{"compound": "Ir2O2F3", "space_group": "C2/c", "method": "vdW-DF3-opt2", "mean density of states in a window of roughly ±0.4 eV centred on E_F [states/eV per atom]": 0.420}
{"compound": "Mg5ZnIn2", "space_group": "C2/m", "system": "neutral Zn vacancy, 32-atom cell", "method": "r2SCAN", "mean density of states in a window of roughly ±0.4 eV centred on E_F [states/eV per atom]": 0.359}
{"compound": "Rh4CuZn3", "space_group": "No. 139", "system": "neutral Zn vacancy (site 2 of 2), 32 atoms/cell", "method": "r2SCAN", "mean density of states in a window of roughly ±0.4 eV centred on E_F [states/eV per atom]": 1.114}
{"compound": "SrRu2P2", "space_group": "No. 139", "system": "Cu-for-Ru substitution, substitution level 1/10", "method": "HSE06", "mean density of states in a window of roughly ±0.4 eV centred on E_F [states/eV per atom]": 0.248}
{"compound": "HfTiGe4", "space_group": "C2/m", "method": "rev-vdW-DF2", "mean density of states in a window of roughly ±0.4 eV centred on E_F [states/eV per atom]": 0.617}
{"compound": "SrPt2B", "space_group": "No. 153", "system": "Ga-for-B substitution, substitution level 1/9", "method": "LDA", "mean density of states in a window of roughly ±0.4 eV centred on E_F [states/eV per atom]": 0.358}
{"compound": "Sr3Pd", "space_group": "No. 63", "system": "Ba-for-Sr substitution (14-fold site), substitution level 1/18", "method": "PBEsol", "mean density of states in a window of roughly ±0.4 eV centred on E_F [states/eV per atom]": 0.692}
{"compound": "ordered Sn0.1875Ge0.0625Si0.75", "space_group": "No. 8", "method": "TASK", "remark": "doubtful: the average over energy may be far from the value at the Fermi level itself, and can even change the other way", "mean density of states in a window of roughly ±0.4 eV centred on E_F [states/eV per atom]": 0.068}